Computed values

formula	symmetry	system	functional	result
AgBi4Te3	R-3m, rhombohedral	-	r2SCAN+D4	formation energy from the elements -0.08 eV per atom
Li2Mg3F8	P43212	-	r2SCAN+rVV10	net magnetization 0.00 Bohr magnetons per atom
Si15C17	P-42m	-	HSE06	calculated band gap 2.20 eV
CuHg	P4/nmm, tetragonal	-	r²SCAN	formation energy from the elements 0.16 eV per atom
Bi4Se3S3	Pmc21	-	HSE06	calculated band gap 1.70 eV
CuGaTeSe (22-3) surface	Cc, monoclinic	-	r2SCAN+rVV10	γ_surf 0.56 J/m^2
Ba8ScHf3Ta4O24	P4/mmm, tetragonal	neutral oxygen vacancy	r²SCAN	vacancy-induced Δμ_tot 0.00 Bohr magnetons
MnGeO4	P4/m, tetragonal	-	HSE06	calculated band gap 3.40 eV